DFT results

ThAuAl2 [Cmcm], (112) surface by the study of adsorption in HSE06+D4 (starting from r²SCAN's structures) => HSE06-D4 adsorption energy of COOH -2.42 eV, HSE06-D4 adsorption energy of HCOO -3.74 eV, E_ads(COOH) − E_ads(HCOO) (HSE06+D4) 1.317 eV
MgRh3 [Imm2] by revTPSS => density 9.88 g/cm³, total DOS at the Fermi energy 0.61 per eV per atom
Mg(AsF6)2 [P-4m2] by HSE06+D3 => volume per atom 14 Å3/atom
LiSr4B3N6 [Im-3m] by a fit to the RPA's screening (on r²SCAN's bands) => inverse screening length 1.34 Å⁻¹
Ba8Pt5 [Amm2] by r²SCAN+rVV10 => bulk modulus B0 34 GPa
Bi2Se3 [R-3m] by the study of doping limits (r²SCAN+rVV10, against HSE06's band edges) => n-type pinning energy below the CBM -0.312 eV, p-type doping limit relative to the valence band maximum -0.11 eV
Ba2SnS4 [P21/c] by r²SCAN+rVV10 => modulus of elasticity in shear 14 GPa, Young modulus 37 GPa
CeAgCd [P63/mmc] by r²SCAN => largest site-resolved magnetic moment 1.12 μ_B, volume magnetization μ0M 0.00 T, unsigned degree of spin polarisation at EF 0.00 %, magnetic energy difference ΔE = E_other − EFM (lowest-energy other order) -4 meV per magnetic atom
AlSiTe [R-3m] by r²SCAN => volume per atom 28 Å3/atom
Zr2SbP [P63/mmc], (11-20) surface, slab: large by RPBE => OH adsorption energy (RPBE) -1.943 eV
ErPdPb [P-62m] by r²SCAN (remark: 4f levels left out) => computed band-gap energy 0.0 eV
Ba8Sr23ScO32 [P4/mmm] by PBE0 => volume per atom 18 Å3/atom
MoPt3Si4 [Pnma], interstitial O by GGA-PBEsol => binding energy of a single interstitial O atom 0.67 eV, lattice volume expansion due to a single oxygen interstitial 10.5 Å³, net cell magnetic moment change ΔM for one added O atom 0.00 μ_B
AcTiO3 [Pm-3m] by r²SCAN => net spin moment 0.0 μB per atom
Pb2Mg(BO3)2 [C2/m] by G₀W₀@r²SCAN (with r²SCAN's spin-orbit coupling added) => computed direct bandgap Eg,dir (G0W0 with SOC) 4.46 eV, computed G0W0+SOC direct–fundamental gap difference 0.37 eV
Ti6ZnGa [Pm-3], (211) slab by r²SCAN => work function 3.7 eV
Ce2FeO5 [Pnma] by r²SCAN+U => modulus of elasticity in shear 56 GPa, Young modulus 150 GPa
Sr4BiNbV6O22 [P1] by r²SCAN => modulus of elasticity in shear 35 GPa, Young modulus 91 GPa
Hf2TiO6 [P21/c] by r²SCAN+rVV10 => bulk modulus B0 136 GPa
NaGaGeS4 [P21/c] by r²SCAN+rVV10 => density 2.87 g/cm³, energy relative to the most stable decomposition products 28 meV atom⁻¹, cohesive energy Ec 3.75 eV per atom
Lu3Pt4 [R-3], (14-50) surface by r²SCAN => work function 3.9 eV
Hf6N5 [C2/m], (10-1) slab by the study of adsorption in HSE06 (starting from r²SCAN's structures) => adsorption energy E_ads of H at the HSE06 level -0.33 eV, adsorption energy E_ads of N at the HSE06 level -3.48 eV, HSE06 adsorption energy of H relative to that of N 3.14 eV
HfTa2N [P4/nmm], isolated As impurity by r²SCAN => Ta-site substitutional solution enthalpy of As -0.33 eV, enthalpy of solution of As substituting for Ta at the solubility limit 1.39 eV, volume change per As atom substituting for Ta -4.3 Å³
LaNiB3O7 [Cmme], neutral vacant oxygen site (Va_O) by r²SCAN+U => vacancy-induced change in total magnetic moment 0.00 μ_B